crystal, space group, system, functional, mean distance to the nearest neighbour [Å], mean distance from the Ti site to its first shell of neighbours [Å]
PbTi4O9, C2, on the lattice of PbGe4O9, HSE, 1.849, 1.849